{"compound": "N substituting for O at the (011) twin boundary in monoclinic HfO2", "system": "q = -1, areal solute density of 1 per 1.13 nm²", "method": "DFT (PBEsol)", "remark": "not checked against measurements; no finite-size charge correction; the two grains differ in potential", "solute binding energy at the most stable site relative to a substitutional site in bulk HfO2, negative if bound [eV]": -0.53}